| Crystal | System | Functional | Remark | Integrated s spin density within the atom's PAW sphere [electrons] | Atomic p spin population (PAW sphere) [electrons] |
|---|---|---|---|---|---|
| amorphous InGaZnO4 (cooled at 3 K/ps) | O atom (neighbours Ga at 1.83 Å (which has 4 O), In at 2.20 Å (5 O), In at 2.26 Å (6 O), In at 2.42 Å (6 O); 3.34 Å from the defect) at an O vacancy (charge +1; the missing O was bonded to 2 In and 1 Ga; nearest metals In at 2.0 Å, Ga at 2.0 Å, In at 2.1 Å, Ga at 3.3 Å and Zn at 3.5 Å) | LAK on r2SCAN geometries | a learned potential made the glass; it may ionize in a larger cell; this form is never the stable one in HSE06 | 0.005 | 0.047 |